Computed values

| Crystal | Space group | System | Functional | Remark | Result |
|---|---|---|---|---|---|
| alpha-UH2O4 | - | Np incorporated on the U sublattice (NpU), 1 out of 8 | MACE-MPA-0+D3(BJ) (machine-learned potential) | - | substitution energy E_sub 1.36 eV |
| Sr2RuCoSi2 | P-4m2 | neutral Sr monovacancy (VSr), 24-atom simulation cell, with respect to the elemental phases | r2SCAN | - | defect formation enthalpy ΔHf 2.36 eV |
| Ca4RhAu3 (10-10) | R-3m | film thickness 7.2 Å | N12 | doubtful | density of states within about 0.2 eV of the Fermi energy 0.353 states/eV per atom |
| UReB4 | Cmmm | - | r2SCAN+SOC | doubtful: it includes the strain energy of another functional's geometry | formation energy per atom -0.59 eV atom⁻¹ |
| Li2TlMnBr6 (100) | P-1 | film thickness 10.4 Å | r2SCAN | doubtful: the cells may differ in a second way, such as a distortion that only some of them made, so their differences needn't come from the stated change | ionization energy 6.71 eV |
| Ge7Si5 | Pm | neutral Si monovacancy (VSi) (site 2 of 5), Si-rich limit, 24-atom supercell | r2SCAN+SOC | doubtful: it includes the strain energy of another functional's geometry | defect formation enthalpy ΔHf 3.05 eV |
| Fe4Pt2Pd2Ni | C2/m | (100) surface, 16.1 Å film | PBEsol | - | density of states within about 0.2 eV of the Fermi energy 0.861 states/eV per atom; degree of spin polarisation around EF -53.88 %; largest on-site spin moment 3.061 μ_B |
| Ga2AlSb3 | Cc | P substituting for Sb (site 1 of 3), 5.56% P | SCAN | - | calculated width of the largest electronic gap close to EF 0.534 eV; calculated occupied-unoccupied gap 0.534 eV |
| La4InTe3 | I4/mmm | Ga substituting for In, 1 in 4 | HSE06 | - | substitution energy E_sub -0.20 eV |
| RuZn4 (110) | I4/m | film thickness 13.2 Å | HSE06 | - | density of states within about 0.2 eV of the Fermi energy 0.168 states/eV per atom |
| InAl2C | P63/mmc | - | HSE06 | - | calculated Eg 0.00 eV |
| La2AgCu4Ge3 | P-4m2 | neutral Ge vacancy (5-fold site), 30-atom cell | HSEsol | - | density of states within about 0.4 eV of the Fermi energy 0.316 states/eV per atom |
| Mg2PdSn2 | I41/amd | - | mBEEF | - | density of states within about 0.2 eV of the Fermi energy 0.225 states/eV per atom |
| TaNb2Ge6 | C222 | Sn incorporated on the Ta sublattice (SnTa), 1 out of 4 | PBEsol | - | density of states within about 0.4 eV of the Fermi energy 0.382 states/eV per atom |
| YSc5S6 | C2/m | - | r2SCAN | - | formation energy per atom -2.16 eV atom⁻¹ |
| Hf2MoRu | P4/mmm | (110) surface, 9.1 Å film | HSEsol | - | density of states within about 0.2 eV of the Fermi energy 0.873 states/eV per atom |